Within RPBE, a lone Ir adatom at a step of Pt(100) whose edge runs along a close-packed row (remark: the same calculation in r2SCAN+rVV10 missed its lab check on metal adatoms; the adatom is metastable, as it's lower once it enters or rearranges the surface; functionals disagree on its spin) is found to have an E$_{ad}$ at the lower side of the step edge (isolated-atom reference, negative = stable) of -5.299 eV. The etch step (*Ge)SiHF2 → *GeF + SiHF(g) (SiHF leaving) on slab of Ge(111) whose top-layer atoms are each capped with one H (1.25 nm² cell) was studied in r2SCAN+rVV10 (remark: the saddle covers only part of the step; the saddle may be that of another motion; so low a frequency is only rough), where its lower-bound value of the transition structure's imaginary frequency equals 56 cm⁻¹. Within harmonic transition-state theory on optB88-vdW//rev-vdW-DF2, the formation of Al(CH$_{3}$)$_{2}$* and Cl* from Al(CH$_{3}$)$_{2}$Cl* on the Al/Co-terminated CoAl(110) slab with PF$_{3}$ preadsorbed at a surface density of 3.3 nm⁻² (0.91 nm² cell) (remark: the same calculation in rev-vdW-DF2 missed its lab check on clean surfaces' barriers; the saddle is mainly another motion than the bond's breaking; may be too fast, as any rise to the separated fragments isn't counted) is found to have a log10 of the reactive sticking probability at 300 °C, assuming no blocking by the layer of 0.0. The recoil ejection of MoO from the surface of single-layer MoS$_{2}$ in which S has been replaced by O at a density of 0.7 per square nanometre (kick along the outward normal to the group MoO as a whole with ligands that it shared with its neighbours, which has 5 Mo-S and 2 O-Mo bonds to the surface and whose Mo lies 1.63 Å below the highest atom, 1.40 nm² cell at 0 K, one trajectory after a recoil of 19.47 eV) was studied in r2SCAN molecular dynamics, where its outward normal displacement Δz of MoO at 98.91 fs equals 3.53 Å, its outward normal displacement Δz of MoO at 118.22 fs equals 4.04 Å, its outward normal displacement Δz of MoO at 140.23 fs equals 4.54 Å, its outward normal displacement Δz of MoO at 166.65 fs equals 5.04 Å, its outward normal displacement Δz of MoO at 199.31 fs equals 5.53 Å and its outward normal displacement Δz of MoO at 238.52 fs equals 6.02 Å. An O–Nb defect pair (O$_{\mathrm{i}}$–Nb$_{\mathrm{Hf}}$) in monoclinic hafnium(IV) oxide (charge 0, spin 1/2, about C1 symmetry, nucleus: O with 3 Hf at 2.04 to 2.16 Å, 2.55 Å from the atom with the most spin) was studied in hybrid DFT (HSE06) (remark: this charge is never the stable one), where its isotropic ¹⁷O HFCC equals -7.43 MHz, its ¹⁷O dipolar hyperfine coupling T (A∥ = a$_{iso}$ + 2T) equals -5.32 MHz, its electric quadrupole interaction constant eQV_zz/h of O-17 equals 0.98 MHz, its EFG asymmetry parameter η equals 0.88, its net spin within the atom's Voronoi cell equals 0.029 electrons and its s-orbital spin population in the atom's PAW sphere equals 0.001 electrons. An In atom (bonded to 6 O; 2.61 Å from the defect) at interstitial H (charge -1; as a hydroxyl; nearest metals In at 2.6 Å, In at 2.6 Å, In at 2.7 Å, In at 2.7 Å and In at 3.1 Å) in amorphous In-Ga oxide (In:Ga = 3:1) was studied in LAK on r2SCAN geometries (remark: such values missed their lab check, which had only other elements; a learned potential made the glass; metals trap two of the electrons, and in HSE06 such forms are almost never as stable as charge +1; includes a lasting rearrangement of the glass), where its indium-115 quadrupolar coupling C_Q equals -67 MHz. a short-circuited Mo(110)/Hf$_{0.5}$Zr$_{0.5}$O$_{2}$(001)/Mo(110) capacitor with a polar Pca2_1 film (8 cation planes thick, ordered alloy, bcc Mo strained to fit the film, abrupt single-domain model, polarization counted from cubic fluorite, polarized from bottom to top, with one added O atom between cation planes 7 and 8 from the bottom, one per 79 Å², neutral cell, planes counted from the interface that the polarization points away from) was studied in r2SCAN+rVV10 (remark: not checked against measurements; the defect may be spread over several sites), where its defect-induced Δ(E$_{band}$ − E$_{F}$) in cation plane 7 equals 0.27 eV and its defect-induced Δ(E$_{band}$ − E$_{F}$) in cation plane 8 equals 0.04 eV. A B–B defect pair (B$_{\mathrm{Si}}$–B$_{\mathrm{Si}}$) in 4H-carborundum in P6$_{3}$mc (4H polytype, charge 0, C1 symmetry, local vibrational mode: the 3rd highest of 4, mostly of atoms other than the defect's B and B, in a phonon gap) was studied in RPBE at r2SCAN's lattice (remark: its lab check passed, but had no case like this), where its harmonic frequency equals 695 cm⁻¹.